Computed values

amorphous ternary oxide containing indium and zinc in a mole ratio of 2 to 1, O atom (bonded to 2 In and 2 Zn; 2.92 Å from the defect) at interstitial H (charge -1; as H on metal; nearest metals Zn at 1.8 Å, In at 1.9 Å, Zn at 2.3 Å, Zn at 2.9 Å and In at 3.5 Å) by LAK on r²SCAN geometries (remark: such values missed their lab check; a learned potential made the glass; usually not the lowest form at this charge) -> quadrupole coupling C_Q of ¹⁷O -0.74 MHz
amorphous Ga-Zn oxide (Ga:Zn = 1:1), O atom (of a hydroxyl; neighbours Zn at 1.91 Å (which has 4 O), Zn at 1.99 Å (4 O), Ga at 2.35 Å (5 O); H at 0.993 Å; 0.99 Å from the defect) at interstitial H (charge +1; as a hydroxyl; nearest metals Zn at 2.2 Å, Zn at 2.5 Å, Ga at 2.7 Å, Zn at 2.7 Å and Ga at 2.8 Å) by LAK on r²SCAN geometries (remark: such values missed their lab check; a learned potential made the glass; includes a lasting rearrangement of the glass; the sign means little, as η is near 1) -> quadrupole coupling C_Q of ¹⁷O -4.61 MHz, field-gradient asymmetry η 0.76
amorphous ternary oxide containing indium and gallium in a mole ratio of 1 to 2, O atom (bonded to 3 Ga; 3.99 Å from the defect) at an O vacancy (charge +2; the missing O was bonded to 3 Ga; nearest metals Ga at 1.9 Å, Ga at 2.1 Å, Ga at 2.4 Å, Ga at 3.1 Å and In at 3.3 Å) by DFT-r2SCAN (remark: such values missed their lab check; a learned potential made the glass) -> quadrupole coupling C_Q of ¹⁷O 6.12 MHz, field-gradient asymmetry η 0.36
amorphous ternary oxide containing indium and zinc in a mole ratio of 1 to 3, O atom (bonded to 1 In and 3 Zn; 2.80 Å from the defect) at interstitial H (charge +1; as a hydroxyl; nearest metals Zn at 2.3 Å, Zn at 2.4 Å, In at 2.7 Å, Zn at 2.9 Å and Zn at 3.2 Å) by LAK on r²SCAN geometries (remark: such values missed their lab check; a learned potential made the glass; includes a lasting rearrangement of the glass) -> quadrupole coupling C_Q of ¹⁷O 2.17 MHz
amorphous InGaZnO_x (In/Ga/Zn molar ratio 5/1/6), O atom (bonded to 2 In and 2 Zn; 3.24 Å from the defect) at interstitial H (charge -1; as H on metal; nearest metals Zn at 1.6 Å, In at 2.0 Å, Zn at 2.4 Å, Zn at 2.6 Å and Zn at 3.2 Å) by LAK on r²SCAN geometries (remark: such values missed their lab check; a learned potential made the glass; usually not the lowest form at this charge; includes a lasting rearrangement of the glass) -> quadrupole coupling C_Q of ¹⁷O -1.93 MHz
amorphous InGaZnO_x (In/Ga/Zn molar ratio 3/2/1), O atom (bonded to 3 In and 1 Zn; 2.56 Å from the defect) at an O vacancy holding one H (charge +1; as H on metal; the missing O was bonded to 1 In, 1 Ga and 2 Zn; nearest metals Ga at 1.9 Å, Zn at 2.3 Å, In at 2.5 Å, Zn at 2.6 Å and Ga at 3.2 Å) by HSE06 on r²SCAN geometries (remark: such values missed their lab check; a learned potential made the glass; includes a lasting rearrangement of the glass) -> quadrupole coupling C_Q of ¹⁷O -3.16 MHz
amorphous InGaZnO_x (In/Ga/Zn molar ratio 2/3/1), O atom (bonded to 1 In, 1 Ga and 1 Zn; 2.64 Å from the defect) at interstitial H (charge +1; as a hydroxyl; nearest metals Ga at 2.3 Å, Zn at 2.5 Å, In at 2.6 Å, Ga at 3.0 Å and In at 3.2 Å) by HSE06 on r²SCAN geometries (remark: such values missed their lab check; a learned potential made the glass; the sign means little, as η is near 1) -> quadrupole coupling C_Q of ¹⁷O 4.14 MHz
amorphous ternary oxide containing indium and gallium in a mole ratio of 2 to 1, O atom (bonded to 2 In and 2 Ga; 3.31 Å from the defect) at an O vacancy (charge 0; the missing O was bonded to 1 In and 2 Ga; nearest metals In at 1.5 Å, Ga at 1.9 Å, In at 3.2 Å, Ga at 3.2 Å and Ga at 3.4 Å) by LAK on r²SCAN geometries (remark: such values missed their lab check; a learned potential made the glass; includes a lasting rearrangement of the glass) -> quadrupole coupling C_Q of ¹⁷O -2.38 MHz
amorphous Ga-Zn oxide (Ga:Zn = 1:2), O atom (bonded to 1 Ga and 3 Zn; 2.89 Å from the defect) at interstitial H (charge +1; as a hydroxyl; nearest metals Zn at 2.3 Å, Zn at 2.4 Å, Ga at 2.5 Å, Zn at 2.5 Å and Zn at 2.5 Å) by DFT-r2SCAN (remark: such values missed their lab check; a learned potential made the glass) -> quadrupole coupling C_Q of ¹⁷O -2.30 MHz, field-gradient asymmetry η 0.03
amorphous InGaZnO_x (In/Ga/Zn molar ratio 1/4/1), O atom (bonded to 3 Ga and 1 Zn; 3.92 Å from the defect) at an O vacancy holding one H (charge -1; as H on metal; the missing O was bonded to 3 Ga and 1 Zn; nearest metals Ga at 1.5 Å, Ga at 1.8 Å, Zn at 2.2 Å, Ga at 2.4 Å and Zn at 3.4 Å) by LAK on r²SCAN geometries (remark: such values missed their lab check; a learned potential made the glass; it may ionize in a larger cell; metals trap two of the electrons, and in HSE06 such forms are almost never as stable as charge +1) -> quadrupole coupling C_Q of ¹⁷O -3.20 MHz
amorphous InGaZnO_x (In/Ga/Zn molar ratio 1/2/1), O atom (bonded to 2 Ga and 1 Zn at 1.88 to 2.03 Å), quenched, defect-free, sample ID 5 by HSE06 on r²SCAN geometries (remark: such values missed their lab check; a learned potential made the glass) -> quadrupole coupling C_Q of ¹⁷O 4.01 MHz
amorphous In-Ga-Zn oxide (In:Ga:Zn = 1:3:6), O atom (bonded to 1 Ga and 2 Zn; to 1 Ga and 3 Zn without the defect; 2.72 Å from the defect) at an O vacancy holding one H (charge -1; as H on metal; the missing O was bonded to 1 Ga and 3 Zn; nearest metals Zn at 1.7 Å, Ga at 1.8 Å, Zn at 2.1 Å, Zn at 2.1 Å and Ga at 3.4 Å) by DFT-r2SCAN (remark: such values missed their lab check; a learned potential made the glass; it may ionize in a larger cell; metals trap two of the electrons, and in HSE06 such forms are almost never as stable as charge +1; the sign means little, as η is near 1) -> quadrupole coupling C_Q of ¹⁷O -2.55 MHz, field-gradient asymmetry η 0.96